ScZrV2Sb2 (I4mm) / r²SCAN+SOC / formation enthalpy: -0.6 eV per atom
orthorhombic RhSrZn (Imma) / optB86b-vdW / formation enthalpy: -0.4 eV per atom
rhombohedral AlAsBiGa (R3m) / DFT-HSE06 (remark: doubtful: it includes the strain energy of another functional's geometry) / formation enthalpy: -0.2 eV per atom
tetragonal Ga2SeTe2 (I41md) / DFT-PBEsol / formation enthalpy: -0.3 eV per atom
orthorhombic Be2CdS2Se (C222) / DFT-r2SCAN / formation enthalpy: -0.7 eV per atom
tetragonal ClO4Rb (I-42m) / DFT-HSE06 / formation enthalpy: -0.7 eV per atom; vs observed: ClO4Rb (II): formation enthalpy = -434.59 kJ/mol, or -0.7507 eV/atom
triclinic K4NiS8Sb2 (P-1) / DFT-HSE06 / formation enthalpy: -0.8 eV per atom
monoclinic Al5Ga (C2) / DFT-HSE06 / formation enthalpy: 0.2 eV per atom